Calculated properties

TiPt6Ga (space group P4/mmm), interstitial S by r2SCAN meta-GGA (remark: with the framework broken) -> binding energy of one added S atom -2.74 eV
Sc3In2Te6 (space group C2/m), interstitial S by r2SCAN+rVV10 (remark: with the framework broken) -> binding energy of one added S atom 0.31 eV
ordered Hg0.5Cd0.5Te (space group P-4m2, #115), S at an interstitial site (S_i) by r2SCAN meta-GGA -> binding energy of one added S atom -0.94 eV, volume that one added S atom takes up 20.3 Å³, change of the cell's net moment with one S atom added 0.00 μB
ScNi4Ge2 (space group P42/mnm, #136), S at an interstitial site (S_i) by r2SCAN meta-GGA -> binding energy of one added S atom -1.04 eV, volume that one added S atom takes up 15.5 Å³, change of the cell's net moment with one S atom added 0.00 μB